DFT results

At the r²SCAN level, a Ga atom (bonded to 4 O; to 5 O without the defect; 3.59 Å from the defect) at interstitial H (charge -1; as H on metal; nearest metals In at 1.9 Å, In at 2.3 Å, Ga at 3.2 Å, In at 3.2 Å and In at 3.3 Å) in low-density a-InGaZnO$_{4}$ model with ρ = 5.53 g·cm⁻³ (remark: not checked against measurements; a learned potential made the glass; usually not the lowest form at this charge; without the cell's charged background, about 0.2 eV higher per unit of positive charge; with the core hole its sign may differ) shows a ΔE$_{B}$(Ga 1s, initial state) with respect to the pristine-film Ga average of -0.17 eV and an initial-state ΔBE(Ga 1s) vs. the same atom without the defect of -0.22 eV.
According to r²SCAN, a Ga atom (bonded to 5 O; 3.85 Å from the defect) at an O vacancy holding one H (charge +1; as H on metal; the missing O was bonded to 1 In and 2 Ga; nearest metals Ga at 1.9 Å, Ga at 2.0 Å, In at 2.3 Å, In at 3.3 Å and Ga at 3.5 Å) in a-In-Ga-O (cation ratio In:Ga = 1:2) (remark: not checked against measurements; a learned potential made the glass; without the cell's charged background, about 0.2 eV higher per unit of positive charge; with the core hole its sign may differ) has a ΔE$_{B}$(Ga 1s, initial state) with respect to the pristine-film Ga average of 0.01 eV and an initial-state ΔBE(Ga 1s) vs. the same atom without the defect of 0.00 eV.
According to r²SCAN, a Ga atom (bonded to 4 O; 3.09 Å from the defect) at interstitial H (charge -1; as H on metal; nearest metals Zn at 1.6 Å, In at 2.1 Å, Ga at 2.4 Å, Ga at 3.1 Å and Ga at 3.2 Å) in amorphous indium gallium zinc oxide with an atomic ratio of In:Ga:Zn = 1:3:2 (remark: not checked against measurements; a learned potential made the glass; usually not the lowest form at this charge; includes a lasting rearrangement of the glass; without the cell's charged background, about 0.2 eV higher per unit of positive charge; with the core hole its sign may differ) has a ΔE$_{B}$(Ga 1s, initial state) with respect to the pristine-film Ga average of 0.09 eV and an initial-state ΔBE(Ga 1s) vs. the same atom without the defect of 0.00 eV.
At the r²SCAN level, a Ga atom (bonded to 5 O; 3.79 Å from the defect) at an O vacancy (charge +2; the missing O was bonded to 2 In and 1 Ga; nearest metals In at 2.1 Å, Ga at 2.4 Å, In at 2.8 Å, In at 3.1 Å and In at 3.5 Å) in amorphous In-Ga oxide (In:Ga = 3:1) (remark: not checked against measurements; a learned potential made the glass; includes a lasting rearrangement of the glass; without the cell's charged background, about 0.2 eV higher per unit of positive charge; with the core hole its sign may differ) shows a ΔE$_{B}$(Ga 1s, initial state) with respect to the pristine-film Ga average of -0.06 eV and an initial-state ΔBE(Ga 1s) vs. the same atom without the defect of 0.29 eV.
At the r²SCAN level, a Ga atom (bonded to 4 O; 3.83 Å from the defect) at an O vacancy holding one H (charge +1; as H on metal; the missing O was bonded to 2 In and 2 Ga; nearest metals Ga at 1.8 Å, Ga at 2.1 Å, In at 2.5 Å, In at 2.5 Å and Zn at 3.2 Å) in amorphous In-Ga-Zn oxide (In:Ga:Zn = 4:2:3) (remark: not checked against measurements; a learned potential made the glass; without the cell's charged background, about 0.2 eV higher per unit of positive charge; with the core hole its sign may differ) shows a ΔE$_{B}$(Ga 1s, initial state) with respect to the pristine-film Ga average of 0.03 eV and an initial-state ΔBE(Ga 1s) vs. the same atom without the defect of 0.24 eV.
According to r²SCAN, a Ga atom (bonded to 4 O; 3.98 Å from the defect) at an O vacancy holding two H (charge +2; as one H on metal and a hydroxyl; the missing O was bonded to 2 In and 1 Ga; nearest metals Ga at 1.7 Å, In at 2.1 Å, Zn at 3.2 Å, In at 3.3 Å and Zn at 3.4 Å) in amorphous indium gallium zinc oxide with an atomic ratio of In:Ga:Zn = 5:1:6 (remark: not checked against measurements; a learned potential made the glass; without the cell's charged background, about 0.2 eV higher per unit of positive charge; with the core hole its sign may differ) has a ΔE$_{B}$(Ga 1s, initial state) with respect to the pristine-film Ga average of 0.06 eV and an initial-state ΔBE(Ga 1s) vs. the same atom without the defect of -0.14 eV.
According to r²SCAN, a Ga atom (bonded to 5 O; to 4 O without the defect; 3.73 Å from the defect) at an O vacancy holding one H (charge -1; as H on metal; the missing O was bonded to 3 Ga; nearest metals Ga at 1.5 Å, Ga at 1.6 Å, Ga at 2.1 Å, Ga at 2.7 Å and Ga at 3.4 Å) in amorphous indium gallium zinc oxide with an atomic ratio of In:Ga:Zn = 1:4:1 (remark: not checked against measurements; a learned potential made the glass; metals trap two of the electrons, and in HSE06 such forms are almost never as stable as charge +1; without the cell's charged background, about 0.2 eV higher per unit of positive charge; with the core hole its sign may differ) has a ΔE$_{B}$(Ga 1s, initial state) with respect to the pristine-film Ga average of -0.05 eV and an initial-state ΔBE(Ga 1s) vs. the same atom without the defect of -0.07 eV.
According to r²SCAN, a Ga atom (bonded to 4 O; 3.37 Å from the defect) at interstitial H (charge -1; as H on metal; nearest metals Ga at 1.5 Å, Ga at 2.9 Å, Ga at 2.9 Å, Ga at 3.0 Å and Ga at 3.0 Å) in amorphous Ga$_{2}$O$_{3}$ (remark: not checked against measurements; a learned potential made the glass; usually not the lowest form at this charge; includes a lasting rearrangement of the glass; without the cell's charged background, about 0.2 eV higher per unit of positive charge; with the core hole its sign may differ) has a ΔE$_{B}$(Ga 1s, initial state) with respect to the pristine-film Ga average of 0.19 eV and an initial-state ΔBE(Ga 1s) vs. the same atom without the defect of 0.08 eV.
According to r²SCAN, a Ga atom (bonded to 4 O; 3.86 Å from the defect) at an O vacancy holding one H (charge -1; as H on metal; the missing O was bonded to 1 In and 2 Ga; nearest metals Ga at 1.8 Å, Ga at 1.8 Å, In at 2.1 Å, Ga at 3.6 Å and Ga at 3.6 Å) in amorphous In-Ga-Zn oxide (In:Ga:Zn = 2:3:1) (remark: not checked against measurements; a learned potential made the glass; it may ionize in a larger cell; metals trap two of the electrons, and in HSE06 such forms are almost never as stable as charge +1; without the cell's charged background, about 0.2 eV higher per unit of positive charge; with the core hole its sign may differ) has a ΔE$_{B}$(Ga 1s, initial state) with respect to the pristine-film Ga average of 0.51 eV and an initial-state ΔBE(Ga 1s) vs. the same atom without the defect of 0.02 eV.
According to r²SCAN, a Ga atom (with a share of the trapped electrons; neighbours O at 1.92, 1.92 and 1.97 Å; nearest metal Zn at 2.57 Å; 1.65 Å from the defect) at an O vacancy (charge 0; the missing O was bonded to 1 Ga and 3 Zn; nearest metals Zn at 1.5 Å, Ga at 1.7 Å, Zn at 2.0 Å, Zn at 3.1 Å and Zn at 3.2 Å) in amorphous Ga-Zn oxide (Ga:Zn = 1:2) (remark: not checked against measurements; a learned potential made the glass; with the core hole its sign may differ) has a ΔE$_{B}$(Ga 1s, initial state) with respect to the pristine-film Ga average of 0.04 eV and an initial-state ΔBE(Ga 1s) vs. the same atom without the defect of -0.11 eV.
According to r²SCAN, a Ga atom (bonded to 4 O; 3.12 Å from the defect) at interstitial H (charge -1; as H on metal; nearest metals Ga at 1.7 Å, Ga at 1.7 Å, Ga at 2.8 Å, Ga at 3.1 Å and Zn at 3.3 Å) in amorphous indium gallium zinc oxide with an atomic ratio of In:Ga:Zn = 2:1:1 (remark: not checked against measurements; a learned potential made the glass; usually not the lowest form at this charge; without the cell's charged background, about 0.2 eV higher per unit of positive charge; with the core hole its sign may differ) has a ΔE$_{B}$(Ga 1s, initial state) with respect to the pristine-film Ga average of 0.07 eV and an initial-state ΔBE(Ga 1s) vs. the same atom without the defect of -0.49 eV.
At the r²SCAN level, a Ga atom (bonded to 5 O; to 4 O without the defect; 3.26 Å from the defect) at an O vacancy (charge +2; the missing O was bonded to 3 Ga; nearest metals Ga at 2.5 Å, Ga at 2.7 Å, Ga at 3.3 Å, Zn at 3.3 Å and Zn at 3.4 Å) in amorphous indium gallium zinc oxide with an atomic ratio of In:Ga:Zn = 1:2:1 (remark: not checked against measurements; a learned potential made the glass; includes a lasting rearrangement of the glass; without the cell's charged background, about 0.2 eV higher per unit of positive charge; with the core hole its sign may differ) shows a ΔE$_{B}$(Ga 1s, initial state) with respect to the pristine-film Ga average of 0.25 eV and an initial-state ΔBE(Ga 1s) vs. the same atom without the defect of 0.02 eV.
According to r²SCAN, a Ga atom (bonded to 4 O; 2.66 Å from the defect) at interstitial H (charge -1; as a hydroxyl; nearest metals Zn at 2.4 Å, Zn at 2.6 Å, Zn at 2.6 Å, Ga at 2.7 Å and In at 2.7 Å) in amorphous indium gallium zinc oxide with an atomic ratio of In:Ga:Zn = 1:1:4 (remark: not checked against measurements; a learned potential made the glass; the structure isn't a minimum in HSE06; it may ionize in a larger cell; metals trap two of the electrons, and in HSE06 such forms are almost never as stable as charge +1; without the cell's charged background, about 0.2 eV higher per unit of positive charge; with the core hole its sign may differ) has a ΔE$_{B}$(Ga 1s, initial state) with respect to the pristine-film Ga average of 0.32 eV and an initial-state ΔBE(Ga 1s) vs. the same atom without the defect of 0.15 eV.
At the r²SCAN level, a Ga atom (bonded to 5 O; 3.34 Å from the defect) at interstitial H (charge -1; as H on metal; nearest metals In at 1.8 Å, In at 2.1 Å, Ga at 3.3 Å, Zn at 3.4 Å and In at 3.6 Å) in amorphous indium gallium zinc oxide with an atomic ratio of In:Ga:Zn = 2:2:1 (remark: not checked against measurements; a learned potential made the glass; usually not the lowest form at this charge; without the cell's charged background, about 0.2 eV higher per unit of positive charge; with the core hole its sign may differ) shows a ΔE$_{B}$(Ga 1s, initial state) with respect to the pristine-film Ga average of -0.33 eV and an initial-state ΔBE(Ga 1s) vs. the same atom without the defect of -0.35 eV.
At the r²SCAN level, a Ga atom (bonded to 4 O; 2.69 Å from the defect) at interstitial H (charge -1; as a hydroxyl; nearest metals Zn at 2.5 Å, In at 2.7 Å, Ga at 2.7 Å, Ga at 2.9 Å and Ga at 3.0 Å) in amorphous indium gallium zinc oxide with an atomic ratio of In:Ga:Zn = 2:1:2 (remark: not checked against measurements; a learned potential made the glass; it may ionize in a larger cell; metals trap two of the electrons, and in HSE06 such forms are almost never as stable as charge +1; includes a lasting rearrangement of the glass; without the cell's charged background, about 0.2 eV higher per unit of positive charge; with the core hole its sign may differ) shows a ΔE$_{B}$(Ga 1s, initial state) with respect to the pristine-film Ga average of 0.07 eV and an initial-state ΔBE(Ga 1s) vs. the same atom without the defect of -0.11 eV.